Computed values

* Ru-substituting Al at the [001] symmetric tilt Σ5 (210) grain boundary in CsCl-type RuAl, substituting for Ru 2.8 Å from the boundary plane, one antisite atom per 1.19 nm²: r2SCAN meta-GGA (remark: not checked against measurements) segregation energy E_seg (zero: solute substituting in bulk RuAl, negative: bound) -0.28 eV